Simulation summary

compound, symmetry, functional, result
IrIn2, "Fm-3m, #225", PBEsol, C44 36.11 GPa; polarization-averaged intraband plasma energy 6.840 eV; direction-averaged resistivity scaling figure of merit (ρ0λ) 9.694 10⁻¹⁶ Ω m²; Poisson's ratio (Voigt–Reuss–Hill average) 0.368; longitudinal sound speed in the polycrystalline material 3.894 km s⁻¹; polycrystalline transverse sound velocity 1.777 km s⁻¹
Sc2RhZn, "P4/mmm, #123", PET-MAD-S 1.6 (machine-learned potential), C44 46.70 GPa; Poisson's ratio (Voigt–Reuss–Hill average) 0.309; longitudinal sound speed in the polycrystalline material 5.043 km s⁻¹; polycrystalline transverse sound velocity 2.649 km s⁻¹; θD from elastic constants 339.4 K
CuIn3N2S2, "P-4m2, #115", SevenNet-l3i5 (machine-learned potential), C44 43.73 GPa; Poisson's ratio (Voigt–Reuss–Hill average) 0.344; longitudinal sound speed in the polycrystalline material 4.962 km s⁻¹; polycrystalline transverse sound velocity 2.422 km s⁻¹; θD from elastic constants 305.8 K
Ag2La3In, "P4/mmm, #123", SevenNet-0 (machine-learned potential), C44 10.40 GPa; Poisson's ratio (Voigt–Reuss–Hill average) 0.419; longitudinal sound speed in the polycrystalline material 2.877 km s⁻¹; polycrystalline transverse sound velocity 1.076 km s⁻¹; θD from elastic constants 118.0 K
HfPtNi2, "P4/mmm, #123", SevenNet-0 (machine-learned potential), C44 63.43 GPa; Poisson's ratio (Voigt–Reuss–Hill average) 0.349; longitudinal sound speed in the polycrystalline material 4.246 km s⁻¹; polycrystalline transverse sound velocity 2.046 km s⁻¹; θD from elastic constants 282.6 K
BaAu2Si2, "I4/mmm, #139", PET-MAD-S 1.6 (machine-learned potential), C44 54.40 GPa; Poisson's ratio (Voigt–Reuss–Hill average) 0.296; longitudinal sound speed in the polycrystalline material 3.737 km s⁻¹; polycrystalline transverse sound velocity 2.010 km s⁻¹; θD from elastic constants 241.1 K
GaSiSb, "P-3m1, #164", HSE06, C44 38.15 GPa; Poisson's ratio (Voigt–Reuss–Hill average) 0.228; Vickers hardness (empirical model) 6.333 GPa; longitudinal sound speed in the polycrystalline material 5.024 km s⁻¹; polycrystalline transverse sound velocity 2.982 km s⁻¹; θD from elastic constants 332.9 K
BaFeRhP2, "I-4m2, #119", MACE-MPA-0 (machine-learned potential), C44 34.17 GPa; Poisson's ratio (Voigt–Reuss–Hill average) 0.278; longitudinal sound speed in the polycrystalline material 4.597 km s⁻¹; polycrystalline transverse sound velocity 2.551 km s⁻¹; θD from elastic constants 315.4 K